Calculations on Rb2Al2Sb2O7 (space group P-3m1) with DFT (r2SCAN) yield an E above hull of 0.0 meV/atom, an E_coh per atom of 4.92 eV atom⁻¹, a crystallographic density D_x of 4.10 g/cm^3 and a SOC-corrected formation energy of -2.329 eV atom⁻¹.
With DFT (r2SCAN), we obtain for Cu₂SiO₃ (space group Imm2) an E above hull of 231 meV/atom, an E_coh per atom of 5.03 eV atom⁻¹ and a crystallographic density D_x of 5.08 g/cm^3.